First-principles data

| crystal | space group | system | method | result |
|---|---|---|---|---|
| ordered Mg<sub>0.5</sub>Zn<sub>0.5</sub>O | No. 160 | biaxial ε<sub>∥</sub> = +1.5%, (0001) plane | PBEsol on HSE06 bands + SOC | orientation-averaged electron mobility at 300 K 212.4 cm²/Vs; mean μ<sub>e</sub> in the strained plane at 300 K 217.5 cm²/Vs; electron drift mobility at 300 K, perpendicular to the strain plane 202.1 cm²/Vs |
| AlCuNi | No. 107 | - | MACE-MPA-0 (machine-learned potential) | Voigt–Reuss–Hill shear modulus 37.60 GPa; VRH Young's modulus 103.8 GPa; C<sub>11</sub> 149.1 GPa; C<sub>12</sub> 147.1 GPa; C<sub>13</sub> 128.9 GPa; C<sub>33</sub> 203.2 GPa |